Computed values

bare Ag(111), ordered monolayer of the alkyne C8H6 (R-C≡CH → RCC* + ½ H2, R = phenyl), 4.63 molecules per nm², 2 per cell
functional: rev-vdW-DF2
remark: not checked against measurements
grafting energy per molecule from the vapour onto the ungrafted surface (favourable when negative): -0.46 eV
monolayer formation energy per unit area from the uncoated surface and the gas (negative if favourable): -2.1 eV/nm²
work function of the unfunctionalized surface: 4.78 eV

bare Al(111), ordered monolayer of the thiol C10H5F17S (R-SH → RS* + ½ H2, R = 1H,1H,2H,2H-perfluorodecyl), 2.9 molecules per nm², 1 per cell
functional: r²SCAN+rVV10 on rev-vdW-DF2 geometries
remark: not checked against measurements; a thicker slab binds a little more weakly
grafting energy per molecule from the vapour onto the ungrafted surface (favourable when negative): -1.91 eV

clean RuAl(110) surface, ordered monolayer of the phosphonic acid C4H11O3P (R-PO(OH)2 → RPO3H* + ½ H2, R = butyl), 1-molecule cell, 3.99 molecules/nm²
functional: BEEF-vdW on rev-vdW-DF2 geometries
remark: not checked against measurements; r2SCAN+rVV10's magnetism here may be an artefact
grafting energy per molecule from the vapour onto the ungrafted surface (favourable when negative): -1.70 eV
work function of the unfunctionalized surface: 4.90 eV